Q: What does HSE06 give for a (100) slab of V7Ru in I4/mmm (4.2 Å thick layer)?
A: The density of states within about 0.2 eV of the Fermi energy is 1.165 states/eV per atom.